strontium bismuth oxide Sr₃BiO₆ (R3̄), Sb_Bi center (site 2 of 2), sublattice concentration 1/4 | r2SCAN+D3(BJ) | substitutional energy -2.57 eV
Ta3Nb5P8 (P1), Ge substituting for P (site 1 of 5), 1 in 16 | DFT (PBEsol) | substitutional energy 1.86 eV
NiAs-type aluminum arsenide (P6₃/mmc), Ga_Al center, sublattice concentration 1/24 | DFT (r2SCAN) | substitutional energy 0.78 eV
Cu₂MnSiSe₄ (I4̄2m), Sb_Si center, sublattice concentration 1/4 | vdW-DF-cx (remark: doubtful: it includes the strain energy of another functional's geometry) | substitutional energy 1.26 eV
Hf-Ru-Pd-Ga compound HfRuPdGa (I4̄m2), Ti_Hf center, sublattice concentration 1/8 | PET-OMAD-S (machine-learned potential) | substitutional energy 0.10 eV
magnesium cadmium zinc telluride MgCd₂ZnTe₄ (R3m), Sb_Te center (next to 1 Cd and 3 Zn), sublattice concentration 1/16 | PET-OMat-S (machine-learned potential) | substitutional energy 1.17 eV
tantalum phosphide (TaP) (I4₁md), S_P center, sublattice concentration 1/18 | DFT (r2SCAN) | substitutional energy -0.11 eV
Ba₂CuPoO₆ (Fm3̄m), P_Po center, sublattice concentration 1/4 | DFT (r2SCAN) | substitutional energy -2.76 eV
niobium nickel antimonide Nb₃Ni₅Sb₅ (C2), Mn_Nb center (site 1 of 2), sublattice concentration 1/6 | r2SCAN+rVV10 | substitutional energy 1.28 eV
scandium silicide Sc₅Si₃ (P6₃/mcm), Rh_Sc center (8-fold site), sublattice concentration 1/20 | DFT (r2SCAN) | substitutional energy 0.28 eV
InGa₅Se₂S₄ (Cm), Br_Se center (site 2 of 2), sublattice concentration 1/6 | rVV10 | substitutional energy 0.78 eV
K₂Mg₃SiP₄ (C2), Ag_Mg center (site 1 of 3), sublattice concentration 1/9 | DFT (r2SCAN) | substitutional energy 2.33 eV
cesium potassium nickel fluoride Cs₂KNiF₆ (Fm3̄m), Ba_Cs center, sublattice concentration 1/8 | DFT (PBEsol) (remark: doubtful) | substitutional energy -3.60 eV
magnesium indium hafnium oxide MgIn₂HfO₆ (R3), Si_In center (site 1 of 2), sublattice concentration 1/8 | DFT (PBEsol) | substitutional energy -0.95 eV
PtPS (P2₁3), Br_S center, sublattice concentration 1/16 | DFT (PBEsol) | substitutional energy 1.53 eV
Hf2ZrTi2S10 (P3m1), Bi substituting for Ti (site 1 of 2), 1 in 6 | hybrid DFT (HSE06) (remark: doubtful: it includes the strain energy of another functional's geometry) | substitutional energy 4.45 eV
calcium zinc oxide Ca₃ZnO (R3̄m), F_O center, sublattice concentration 1/7 | DFT (r2SCAN) | substitutional energy 0.46 eV
Ru-Al compound RuAl₂ (Fddd), Zn_Ru center, sublattice concentration 1/8 | DFT (PBEsol) | substitutional energy 3.46 eV
scandium indium hafnium nitride ScIn₂Hf₄N₇ (C2/m), Al_In center, sublattice concentration 1/4 | MACE-MPA-0 (machine-learned potential) | substitutional energy -2.58 eV
TeAsCl, S_Cl center in a sheet, sublattice concentration 1/12 | DFT (r2SCAN) (remark: doubtful: it includes the strain energy of another functional's geometry) | substitutional energy 1.74 eV
enargite-type Cu₃SbS₄, Bi_Cu center (site 1 of 2), sublattice concentration 1/12 | DFT (PBEsol) | substitutional energy 0.85 eV
delta′-niobium nitride, As_N center, sublattice concentration 1/18 | r2SCAN+D3(BJ) | substitutional energy 5.72 eV
calcium silver tantalum sulfide CaAgTaS₄ (Cmcm), Na_Ca center, sublattice concentration 1/4 | SevenNet-0 (machine-learned potential) | substitutional energy 2.30 eV
Cd₃SSe₂ (P31m), P_Se center (site 2 of 2), sublattice concentration 1/12 | MS-B86bl (remark: doubtful: it includes the strain energy of another functional's geometry) | substitutional energy 2.27 eV